Simulation summary

TlCrO<sub>2</sub>Cl<sub>2</sub> [Pmm2, No. 25] was studied in HISS, where its computed largest gap near E<sub>F</sub> equals 3.447 eV, its computed energy of the lowest unoccupied state relative to the highest occupied state equals 3.447 eV and its highest spin moment of any atom equals 2.681 Bohr magnetons. A neutral Zn-on-S antisite in Zn4SSe3 [P3m1] (32-atom cell) was studied in r2SCAN+D3(BJ)-ATM, where its computed largest gap near E<sub>F</sub> equals 0.911 eV and its computed energy of the lowest unoccupied state relative to the highest occupied state equals 0.000 eV. Within HSE12s, the point defect Mn<sub>As</sub> in rhombohedral arsenic(III) telluride (1/14 substitution) is found to have a computed largest gap near E<sub>F</sub> of 0.594 eV, a computed energy of the lowest unoccupied state relative to the highest occupied state of 0.000 eV, a total spin moment per cell of 4 Bohr magnetons and a highest spin moment of any atom of 4.551 Bohr magnetons. Experiment gives undoped As2Te3 (monoclinic, C2/m) a band gap of 1.0 eV (0 K). The point defect S<sub>Pt</sub><sup>0</sup> in ZrPtSSe<sub>3</sub> [Pm, No. 6] (24 atoms/cell) was studied in HSE06+D3(BJ), where its computed largest gap near E<sub>F</sub> equals 0.910 eV and its computed energy of the lowest unoccupied state relative to the highest occupied state equals 0.910 eV.